Simulation summary

Compound  Space group  Theory  evGW0 direct band gap [eV]
LaYScAlO6  P21  evGW0 from r2SCAN  7.99
Sr3Cd2Sb2F4  I4/mmm  evGW0 from r2SCAN  2.08